Computed values

Compound, System, Functional, Remark, Result
In-Zn-O in the amorphous phase (In:Zn at. ratio 1:3), "Zn atom (bonded to 4 O at 1.92 to 2.03 Å), non-defective cell, melt-quench realization 1", r²SCAN with semicore states, such values missed their lab check; a learned potential made the glass, ⁶⁷Zn quadrupole coupling constant (C_Q) -15.0 MHz
amorphous indium gallium zinc oxide with an atomic ratio of In:Ga:Zn = 1:1:4, "Zn atom (bonded to 5 O; to 4 O without the defect; 3.55 Å from the defect) at an O vacancy (charge +2; the missing O was bonded to 1 Ga and 3 Zn; nearest metals Zn at 2.2 Å, Zn at 2.4 Å, Ga at 2.4 Å, Zn at 2.6 Å and Ga at 3.1 Å)", r2SCAN meta-GGA, such values missed their lab check; a learned potential made the glass, ⁶⁷Zn quadrupole coupling constant (C_Q) -37.8 MHz; asymmetry parameter η of the electric field gradient tensor 0.74